First-principles data

Compound; Symmetry; System; Theory; Result
TiSi₃C₄; P4̄m2; at 16 GPa; PBEsol+DMFT; "largest long-lived d-shell local moment in the paramagnetic state 0.025 μ_B; highest instantaneous on-site magnetic moment of the d electrons 1.450 μ_B"
MnNiAl2; Cmmm; -; PBEsol+DMFT; "largest long-lived d-shell local moment in the paramagnetic state 2.171 μ_B; highest instantaneous on-site magnetic moment of the d electrons 2.697 μ_B"
CsCl-type cobalt aluminide; -; -; PBEsol+DMFT; "largest long-lived d-shell local moment in the paramagnetic state 0.142 μ_B; highest instantaneous on-site magnetic moment of the d electrons 1.313 μ_B; mass enhancement factor 1.379"
In₆Rh; P4/mmm; on the lattice of NiIn6; PBEsol+DMFT; "largest long-lived d-shell local moment in the paramagnetic state 0.059 μ_B; highest instantaneous on-site magnetic moment of the d electrons 1.111 μ_B; mass enhancement factor 1.028"
Pt₃NiLa₄Si₄; C2; -; PBEsol+DMFT; "largest long-lived d-shell local moment in the paramagnetic state 0.066 μ_B; highest instantaneous on-site magnetic moment of the d electrons 1.002 μ_B; mass enhancement factor 1.037"
NbZr2Zn3; P4/mmm; -; PBEsol+DMFT; "largest long-lived d-shell local moment in the paramagnetic state 0.232 μ_B; highest instantaneous on-site magnetic moment of the d electrons 1.786 μ_B; mass enhancement factor 1.077"
CoGe2; P-62m; -; PBEsol+DMFT; "largest long-lived d-shell local moment in the paramagnetic state 0.346 μ_B; highest instantaneous on-site magnetic moment of the d electrons 1.435 μ_B; mass enhancement factor 1.415"
ScRuCo2C; P4/mmm; +2% biaxial strain in the (001) plane; PBEsol+DMFT; "largest long-lived d-shell local moment in the paramagnetic state 0.385 μ_B; highest instantaneous on-site magnetic moment of the d electrons 1.488 μ_B; mass enhancement factor 1.773"